Task: estimate the DFT (PBE) result for TaWN2 [Pmm2].
Answer: volume 10.6 Å³ per atom

Task: estimate the HSE06@PBE result for ordered Mg0.5Zn0.5S0.5Se0.5(11-20) surface [P3m1] (4.0 Å film).
Answer: electron affinity 3.04 eV

Q: What does DFT (PBEsol) give for a neutral B vacancy in CoNiB [Fmmm] (under -2.4% of biaxial strain in the (100) plane ({001} on the underlying tetragonal axes), 24-atom cell)?
A: The mean outward shift of the defect site's first shell of neighbours is -0.015 Å and the largest shift of a host atom is 0.040 Å.

Q: What does DFT (PBE) give for Co2Ni3Cu2(11-20) surface [R3m] (3.7 Å film)?
A: The mean distance to the nearest neighbour is 2.373 Å, the distance between the film's outermost nuclei is 2.490 Å and the shortest distance between two atoms is 2.208 Å.